{"formula": "monoclinic SnPbCl₄", "sg": "P2/m, No. 10", "xc": "rev-vdW-DF2", "average distance from the Cl site to its 3 nearest neighbors [Å]": 2.900}
{"formula": "monoclinic Zn₂GeP₂Cl₂", "sg": "C2, No. 5", "xc": "PBE", "average distance from the Cl site to its 3 nearest neighbors [Å]": 2.671}